A complex of In at a substitutional site and the O interstitial (In(Si)–O(i)) in silicon (net spin 1 μB at charge 0 and 0 μB at charge -1) was studied in r2SCAN meta-GGA (remark: the pair isn't bound at some charges; one vibration describes it poorly; such values missed their lab check), where its 1D effective phonon energy ħΩ, charge 0, 0/-1 CCD equals 22 meV, its SHR in charge state -1, from the geometry of charge state 0 equals 12, its 1D effective phonon energy ħΩ, charge -1, 0/-1 CCD equals 25 meV and its FWHM at 0 K of the luminescence from electron capture by a centre of charge 0 equals 0.06 eV. Be at the Al position (Be(Al)) in alpha-alumina (net spin 3 μB at charge +2 and 2 μB at charge +1) was studied in HSE06 hybrid DFT (remark: the spin is unsure; such values missed their lab check), where its 1D effective phonon energy ħΩ, charge +2, +2/+1 CCD equals 56 meV, its ΔE_rel at q = +1, initial geometry q = +2 equals 1.05 eV, its SHR in charge state +1, from the geometry of charge state +2 equals 15, its 1D effective phonon energy ħΩ, charge +1, +2/+1 CCD equals 59 meV and its FWHM at 0 K of the luminescence from electron capture by a centre of charge +2 equals 0.55 eV. Within HSE06 hybrid DFT, Fe on Hf's site in HfSiO4 (I41/amd) (net spin 7 μB at charge +1 and 6 μB at charge 0, in a metastable form at charge 0) (remark: such values missed their lab check) is found to have a 1D effective phonon energy ħΩ, charge +1, +1/0 CCD of 26 meV, a ΔE_rel at q = 0, initial geometry q = +1 of 1.37 eV, a SHR in charge state 0, from the geometry of charge state +1 of 43, a 1D effective phonon energy ħΩ, charge 0, +1/0 CCD of 27 meV and a FWHM at 0 K of the luminescence from electron capture by a centre of charge +1 of 0.54 eV.